DFT results

Formula, Space group, Theory, Calculated E_gap [eV]
tetragonal AlSrSi₃, "I4mm, tetragonal", DFT-PBEsol, 0.0
rhombohedral KSbTe₂, "R-3m, rhombohedral", DD-r²SCANH with spin-orbit coupling, 1.1